{"formula": "a-InGaZnO4 at a low density of 5.24 g/cm³", "case": "O vacancy (charge +1; the missing O was bonded to 1 In, 1 Ga and 1 Zn; nearest metals Ga at 1.5 Å, Zn at 2.0 Å, In at 2.4 Å, Zn at 3.0 Å and In at 3.6 Å)", "xc": "HSE06 on r2SCAN geometries", "remark": "not checked against measurements; a learned potential made the glass; this form is never the stable one in HSE06", "standard deviation of the whole ESR pattern from In, Ga and H hyperfine splittings [mT]": 64.7, "standard deviation of the whole ESR pattern from In, Ga and H hyperfine splittings (without the nucleus that adds most) [mT]": 12.4, "participation ratio of the spin (as a share of a cell of about 170 atoms)": 0.038}